[r²SCAN] CaTi(BO3)2 (R-3), (10-14) surface: E_surf = 0.81 J/m^2
[r2SCAN+rVV10] BeGaAsTe (R3m): static relative permittivity = 10.9
[r²SCAN] Hf₃Ti₂SnB₈ (#187): 300 K resistivity of 8-nm-wide square nanowires calculated with the r²SCAN functional = 26.3 uOhm cm
[r2SCAN+rVV10] NaAlSn₄Ge (#1): G = 24 GPa, Young's modulus of elasticity = 62 GPa
[Boltzmann equation in PET-MAD, on a structure that the potential relaxed and DFT didn't] Sr₄Al₆WO₁₆ (#82), temperature: 600: mean frequency-normalised phonon linewidth at 600 K from MLIP-based Boltzmann transport = 16.30 %
[r²SCAN] Sc₂TlC (#194): ρ_calc = 6.82 g/cc, ΔE vs. competing phases = -2 meV atom⁻¹, cohesive energy = 5.07 eV atom⁻¹, electronic DOS g(EF) = 0.25 per eV per atom
[r²SCAN] calcium metaborate (CaB₂O₄) (#165): formation enthalpy = -2.77 eV atom⁻¹ [measured: CaB2O4 (Pbcn): formation enthalpy = -2031 kJ/mol, or -3.0071 eV/atom (298 K)]
[HSE06+D3] wurtzite ZnTe (P63mc): formation enthalpy = -0.52 eV atom⁻¹ [measured: ZnTe (zincblende, F-43m): formation enthalpy = -119.2 kJ/mol (298 K)]